Computed values

amorphous SiO2 with 4.1 OH per nm², reaction O-H* + Hf(MeCp)2Me(OMe) → O-Hf(MeCp)2Me* + MeOH (Hf(MeCp)2Me(OMe) = methoxo(methyl)bis(methylcyclopentadienyl)hafnium) at a full inhibitor layer of acetic acid (bound by AcOH + OH* → C2H3O2* + H2O; 3.4 per nm²), less one molecule per cell,, 1.45 nm² cell, gas at 10 Pa / transition-state theory on HSE06-D3(BJ)//r²SCAN+rVV10 (remark: not checked against measurements; one patch of a glass that a learned potential made; the slab has a lower form; with estimated vibrations) / common logarithm of the forward reaction rate coefficient (per second, from the adsorbed state) at 250 °C: 2.5